Calculated properties

Compound, Symmetry, Case, Functional, Result
ordered Hg0.6Zn0.4Te(1 0 0) surface, #5, 10.0 Å slab, HISS, calculated band gap 2.3 eV
MoZrBa2O6, #139, "neutral Ba vacancy defect (Vac(Ba)), 30-atom simulation cell", DFT (PBEsol), density of states within about 0.4 eV of the Fermi level 0.333 states/eV per atom; spin polarisation near the Fermi level 3.87 %; net spin moment of the cell 0.273 μB; largest spin moment on one atom 0.208 μB
Ca2Ag3AuGe2S8, P2, -, BLYP, hole mass (harmonic mean over directions) 1.407 m_e
Au6AgIn3, P21/m, "(001) surface, 10.1 Å film", hybrid DFT (HSE06), calculated band gap 0.0 eV